First-principles data

Calculations on neodymium hydroxysulfate [P21/c] with r²SCAN (remark: 4f levels left out) yield an energy above hull of 0.0 meV/atom and a density of 4.64 g/cm³.